DFT results

GAM predicts that the point defect Y<sub>Sr</sub> (site 2 of 4) in triclinic ordered Sr<sub>0.7</sub>Ca<sub>0.3</sub> [P-1, triclinic] (1 in 21) has a DOS near E<sub>F</sub> (about ±0.4 eV) of 1.292 states/eV per atom.

PBEsol gives tetragonal intermetallic CaPd<sub>4</sub>Bi<sub>2</sub> [P4<sub>2</sub>/mnm, tetragonal] a DOS near E<sub>F</sub> (about ±0.4 eV) of 0.534 states/eV per atom.

HSEsol predicts that cubic La<sub>2</sub>Ir<sub>2</sub>O<sub>7</sub> (lanthanum iridium oxide) [Fd-3m, cubic] has a DOS near E<sub>F</sub> (about ±0.4 eV) of 0.327 states/eV per atom.

PBEsol predicts that trigonal Sc<sub>3</sub>NiGa<sub>3</sub>Si<sub>2</sub> (scandium nickel gallium silicide) [P31m, trigonal] has a DOS near E<sub>F</sub> (about ±0.4 eV) of 0.438 states/eV per atom.

PBEsol predicts that the neutral point defect V<sub>Cu</sub> (next to 4 Co and 8 Cu) in monoclinic intermetallic RuCo<sub>6</sub>Cu<sub>5</sub> [Pm, monoclinic] (48-atom cell) has a DOS near E<sub>F</sub> (about ±0.4 eV) of 1.022 states/eV per atom, a spin polarisation of the electronic states near the Fermi level of -46.84 %, a total magnetic moment per cell of 38.91 μB and a maximum atom-resolved spin moment of 1.706 μB.

r²SCAN predicts that the neutral point defect V<sub>Pd</sub> (site 2 of 4) in tetragonal intermetallic Pd<sub>9</sub>Cu<sub>2</sub>Bi [P4/mmm, tetragonal] (24-atom cell) has a DOS near E<sub>F</sub> (about ±0.4 eV) of 0.750 states/eV per atom.

LDA predicts that Ga substituting for Ge in CaScCu2Ge2 [P-3m1] (25% Ga) has a DOS near E<sub>F</sub> (about ±0.4 eV) of 0.375 states/eV per atom.

LDA gives the neutral point defect Cu<sub>Al</sub> in cubic intermetallic AgCuAl<sub>6</sub> [Fm-3m, cubic] (32-atom cell) (remark: doubtful) a DOS near E<sub>F</sub> (about ±0.4 eV) of 0.361 states/eV per atom.

optB88-vdW predicts that tetragonal V<sub>2</sub>MoSi (vanadium molybdenum silicide) [P4<sub>2</sub>/mmc, tetragonal] has a DOS near E<sub>F</sub> (about ±0.4 eV) of 0.838 states/eV per atom.

HSE12s predicts that the point defect Ti<sub>Hf</sub> in tetragonal HfSb<sub>2</sub> (hafnium antimonide) [I4/mcm, tetragonal] (1 in 8) has a DOS near E<sub>F</sub> (about ±0.4 eV) of 0.245 states/eV per atom.

MS-PBEl gives orthorhombic HfNb<sub>2</sub>P (hafnium niobium phosphide) [Cmcm, orthorhombic] a DOS near E<sub>F</sub> (about ±0.4 eV) of 0.494 states/eV per atom.

rVV10 gives cubic intermetallic NbIrNi<sub>4</sub> [F-43m, cubic] a DOS near E<sub>F</sub> (about ±0.4 eV) of 1.108 states/eV per atom.

AM05 predicts that a neutral La vacancy (next to 6 S) in La3SeS2 [P-3m1] (24-atom cell) has a DOS near E<sub>F</sub> (about ±0.4 eV) of 0.517 states/eV per atom.

r²SCAN+SOC predicts that tetragonal intermetallic Ir<sub>5</sub>In<sub>2</sub>Sn<sub>5</sub> [I4mm, tetragonal] (remark: doubtful: the average over energy may be far from the value at the Fermi level itself, and can even change the other way) has a DOS near E<sub>F</sub> (about ±0.4 eV) of 0.392 states/eV per atom.

HSE06 predicts that the point defect Ba<sub>Sr</sub> in tetragonal Sr<sub>2</sub>ScPd<sub>7</sub>P<sub>3</sub> (strontium scandium palladium phosphide) [I-4m2, tetragonal] (1 in 4) has a DOS near E<sub>F</sub> (about ±0.4 eV) of 0.333 states/eV per atom.

optB88-vdW predicts that the point defect Fe<sub>Pt</sub> in trigonal intermetallic PtNiAl<sub>3</sub> [P3m1, trigonal] (1 in 6) has a DOS near E<sub>F</sub> (about ±0.4 eV) of 0.311 states/eV per atom.

HSEsol predicts that tetragonal intermetallic La<sub>2</sub>Au<sub>3</sub>AgAl<sub>4</sub> [P-4m2, tetragonal] has a DOS near E<sub>F</sub> (about ±0.4 eV) of 0.438 states/eV per atom.

SOGGA11 predicts that the point defect Lu<sub>Sr</sub> in orthorhombic SrCuO<sub>2</sub> (strontium copper oxide) [Cmcm, orthorhombic] (1 in 8) has a DOS near E<sub>F</sub> (about ±0.4 eV) of 0.229 states/eV per atom.

PBEsol gives the neutral point defect V<sub>Ge</sub> (10-fold site) in hexagonal BaRh<sub>6</sub>Ge<sub>4</sub> (barium rhodium germanide) [P-6m2, hexagonal] (33-atom cell) a DOS near E<sub>F</sub> (about ±0.4 eV) of 0.557 states/eV per atom.

PBEsol predicts that the point defect Fe<sub>Mn</sub> in orthorhombic intermetallic MnGaAl [Amm2, orthorhombic] (1 in 12) has a DOS near E<sub>F</sub> (about ±0.4 eV) of 0.536 states/eV per atom, a spin polarisation of the electronic states near the Fermi level of -3.10 %, a total magnetic moment per cell of 14.1 μB and a maximum atom-resolved spin moment of 1.530 μB.

r²SCAN-L gives Al [P4132] (remark: doubtful) a DOS near E<sub>F</sub> (about ±0.4 eV) of 0.390 states/eV per atom.

HSE03 gives the point defect Al<sub>Ga</sub> (11-fold site) in hexagonal intermetallic CaPd<sub>4</sub>Ga<sub>6</sub> [P-6m2, hexagonal] (8.33% Al) a DOS near E<sub>F</sub> (about ±0.4 eV) of 0.301 states/eV per atom.

r²SCAN gives a neutral Nb vacancy in NbCoAl5 [P4/mmm] (28-atom cell) a DOS near E<sub>F</sub> (about ±0.4 eV) of 0.365 states/eV per atom.

PBEsol gives the neutral point defect Co<sub>Ru</sub> (next to 4 Co, 2 Ge, 2 Ru and 6 Si) in orthorhombic Co<sub>3</sub>Ge<sub>2</sub>Ru<sub>3</sub>Si<sub>4</sub> [Amm2, orthorhombic] (36-atom cell) a DOS near E<sub>F</sub> (about ±0.4 eV) of 0.566 states/eV per atom, a spin polarisation of the electronic states near the Fermi level of -1.66 %, a total magnetic moment per cell of 6.068 μB and a maximum atom-resolved spin moment of 0.644 μB.